DFT results

| Formula | Symmetry | Theory | Theoretical bandgap energy [eV] |
|---|---|---|---|
| ScZr2Zn6 | P6/mmm | HSE06 | 0.00 |